Within r²SCAN, AuCa₅Rh₂ in I4/mcm is found to have a G of 17.3 GPa, a Young's modulus E of 45.6 GPa, a lateral contraction ratio ν of 0.32, a density of 4.87 g cm⁻³, a bulk modulus −V(∂P/∂V) of 40.2 GPa and a universal anisotropy index A^U of 0.58. HfZrZn2Al in Amm2 was studied in r²SCAN, where its G equals 72.9 GPa, its Young's modulus E equals 181 GPa, its lateral contraction ratio ν equals 0.24, its density equals 8.10 g cm⁻³, its bulk modulus −V(∂P/∂V) equals 117 GPa and its universal anisotropy index A^U equals 0.36.